Calculated properties

With r2SCAN meta-GGA, we obtain for the (021) surface plane of MgZrZn3 (Cmcm) (terminated by Zn (out of ZrZn) over Zr (out of ZrZn) and Zn) an isotropic part of the surface stress tensor (positive for tension) of 1.3 N/m.
Calculations on the (30-1) surface plane of NiTeF2 (P2/c) (terminated by F over NiTe) with r2SCAN+rVV10 yield an isotropic part of the surface stress tensor (positive for tension) of 0.2 N/m.